Computed values

Al₂Au [Fm3̄m] | DFT-r2SCAN (remark: not checked against measurements) | area-normalized bulk ballistic conductance G_bal/A along [001] at 300 K 0.734 ×10¹⁵ S/m²
amorphous In-Ga oxide (In:Ga = 1:1), O atom (bonded to 1 In and 2 Ga; 3.03 Å from the defect) at an O vacancy holding two H (charge 0; as two H on metals; the missing O was bonded to 3 Ga; nearest metals Ga at 1.6 Å, Ga at 2.1 Å, Ga at 2.4 Å, In at 3.3 Å and Ga at 3.4 Å) | HSE06 on r2SCAN geometries (remark: such values missed their lab check; a learned potential made the glass; includes a lasting rearrangement of the glass) | C_Q(¹⁷O) 5.19 MHz
zinc blende GaN with Mg on 25% of the cation sites and Ge on 25% of the cation sites, stress-free, one quasi-random Ga24Mg12Ge12N48 cell | r2SCAN+rVV10 | mean Bader charge on Ga atoms 1.64 e | mean Bader charge on Ge atoms 2.04 e | mean Bader charge on Mg atoms 1.69 e | mean Bader charge on N atoms -1.75 e
a-GaZnO (Ga:Zn = 1:5), O atom (bonded to 1 Ga and 3 Zn; 3.95 Å from the defect) at an O vacancy holding one H (charge +1; as H on metal; the missing O was bonded to 1 Ga and 3 Zn; nearest metals Ga at 1.8 Å, Zn at 2.1 Å, Zn at 2.6 Å, Zn at 2.8 Å and Ga at 3.2 Å) | DFT-r2SCAN (remark: such values missed their lab check; a learned potential made the glass) | C_Q(¹⁷O) -2.39 MHz | η (EFG) 0.22
wurtzite ZnO [P63mc], Ga on Zn's site next to Na on Zn's site, in its lowest form at each charge | DD-r2SCAN (remark: not checked against measurements) | lowest principal value of the force dipole tensor at defect charge q = 0 (positive when it dilates the crystal) 3.1 eV | middle principal value of the elastic dipole tensor Pij at q = 0 (positive = expands the crystal) 4.2 eV | maximum eigenvalue of the elastic dipole tensor Pij for q = 0 (positive = expansive) 5.1 eV
Si–N bond cleavage by aqueous HF₂⁻ in the silicon nitride cluster model Si(NHSiH₃)₂(NH₂)-NHSiH₃, 3 further explicit waters, etchant at 1 mol/L, associative path | ωB97M-V/C-PCM//B3LYP-D4 (remark: this method missed its lab check; in ωB97M-V/SMD it lies below a neighboring minimum, so is no barrier from that side) | free energy at 25 °C of the second activated complex (2 hydrogen transfers) relative to the sum of the individual reactant free energies 53.1 kJ/mol
Ba₄Ti₃O₁₀ in the Ruddlesden-Popper structure, (001) film at -2% biaxial strain, space group I4/mmm, the ideal Ruddlesden-Popper cell's axes a ≤ b | DFT (LDA) (remark: not checked against measurements) | cell parameter a 3.871 Å | unit-cell dimension b 3.871 Å | lattice constant c 29.234 Å | cell volume divided by the number of formula units 219.06 Å^3 | mean angle subtended at a shared anion by adjacent octahedral cations 179.6 deg
the reaction CH3C(O)2CHC(O)O* + O* → CH3C(O)2CC(O)O* + OH* on Rh(100) | harmonic transition-state theory on r2SCAN+rVV10//rev-vdW-DF2 (remark: the same calculation in rev-vdW-DF2 missed its lab check on barriers) | log10 of the forward rate constant in site⁻¹ s⁻¹ at 200 °C and unit coverages -5.5 | log10 of the forward rate constant in site⁻¹ s⁻¹ at 300 °C and unit coverages -2.3 | log10 of the forward rate constant in site⁻¹ s⁻¹ at 400 °C and unit coverages 0.0 | log10 of the backward rate constant in site⁻¹ s⁻¹ at 300 °C and unit coverages -1.5
bare (1̄11) surface of monoclinic HfO₂, surface Hf atom (bonded to 6 O, and to F of the adsorbate; 1.3 Å below the adsorbate-free surface's top heavy atom) beside reacted CF2 (split into CF (on Hf and O) and F (on Hf)), coverage 0.76 per nm² | r2SCAN ΔSCF on r2SCAN+rVV10 geometries (remark: its lab check passed, but had no case like this; its calibration, in a metal, may not carry over; other products may be lower; less sure for a transition metal in a compound) | Hf 4f7/2 core ionization energy (relative to the vacuum level of the surface with no adsorbate, calibrated using one experimental peak) 21.45 eV
a single Ir adatom on monolayer 1T-ZrS2 | r2SCAN+rVV10 (remark: this method missed its lab check on barriers; the search for paths was incomplete) | minimum activation energy for surface diffusion by hopping 0.528 eV
Si-O hydrolysis step in acidic wet etching of SiO₂ (modeled by the Si(OH)₂F-OSi(OH)₃ cluster) with aqueous H₃O⁺, 2 further explicit waters, etchant at 1 mol/L, an alternative to the lowest path found, associative path | r2SCAN-D4/SMD//B3LYP-D4 (remark: this method missed its lab check; probably too high, as the hydronium must stay beside the bond) | Gibbs free energy barrier at 25 °C (largest rise from the reactants or any preceding minimum) 76.7 kJ/mol
4H-SiC, Ge-for-Si substitution neighboring an Al-for-Si substitution, 4H polytype, charge 0, spin 1/2, on the hexagonal site of Si and the hexagonal site of Si, about C1 symmetry, nucleus: Al with 4 C at 1.96 to 2.01 Å, part of the defect, 2.01 Å from the atom with the most spin | DFT-HSE06 (remark: probably depends on the cell's size) | ²⁷Al quadrupolar coupling constant 7.07 MHz | quadrupole asymmetry parameter 0.26 | net spin within the atom's Voronoi cell 0.023 electrons | PAW-sphere s spin population of the atom -0.003 electrons | p-orbital spin population in the atom's PAW sphere 0.015 electrons | Nd↑ − Nd↓ in the atom's PAW sphere 0.010 electrons
ferroelectric o-phase (Pca21) ZrO₂ (001) layer between two grounded Mo (110) contacts, 8 cation planes thick, bcc Mo strained to fit the film, abrupt single-domain model, polarization counted from cubic fluorite, with 1/2 F added for each outermost cation at its top interface, polarized toward the top interface, at the interface that the polarization points away from | r2SCAN+rVV10 (remark: not checked against measurements) | number of contacts per unit area between film O and electrode Mo atoms 18.8 per nm² | minimum distance between O in the film and Mo in the electrode 2.06 Å | mean separation of film O and electrode Mo atoms in contact across the interface 2.18 Å | number of contacts per unit area between film Zr and electrode Mo atoms 26.3 per nm² | minimum distance between Zr in the film and Mo in the electrode 2.93 Å | mean separation of film Zr and electrode Mo atoms in contact across the interface 3.41 Å
reconstructed F-terminated a-Al₂O₃ surface, recoil ejection of Al from the surface, kick along the outward normal to the Al atom, which has 3 Al-O and 1 Al-F bonds to the surface and lies 2.74 Å below the highest atom, 1.11 nm² cell at 0 K, one trajectory after a recoil of 20.64 eV | r2SCAN molecular dynamics (remark: a learned potential made the glass) | instantaneous restoring force experienced by Al at time 40.81 fs 1.65 eV/Å | instantaneous restoring force experienced by Al at time 48.31 fs 1.28 eV/Å | instantaneous restoring force experienced by Al at time 57.94 fs 0.92 eV/Å | instantaneous restoring force experienced by Al at time 68.18 fs 0.76 eV/Å
Al(CH3CH(CH2)CH3)Cp adsorbed on Al-terminated NiAl(100) | rev-vdW-DF2 (remark: an adsorbate's ring lies on the surface, and has nearly left its metal; some starts fell apart, so it may be short-lived) | net atoms-in-molecules (AIM) charge of the adsorbate -2.31 e | adsorption-induced work function change at a coverage of one adsorbate per 1.49 nm² 0.04 eV | highest harmonic vibrational frequency of the adsorbate 2994 cm^-1
CHCHCHCHCH* + O* -> CHCHCCHCH* + OH* on Ir (100) | harmonic transition-state theory on r2SCAN+rVV10//rev-vdW-DF2 (remark: the same calculation in rev-vdW-DF2 missed its lab check on barriers; a lower path, on which other bonds change too, may exist) | log10 of the forward rate constant in site⁻¹ s⁻¹ at 200 °C and unit coverages -0.3 | log10 of the forward rate constant in site⁻¹ s⁻¹ at 300 °C and unit coverages 2.0 | log10 of the forward rate constant in site⁻¹ s⁻¹ at 400 °C and unit coverages 3.6 | log10 of the backward rate constant in site⁻¹ s⁻¹ at 300 °C and unit coverages -7.4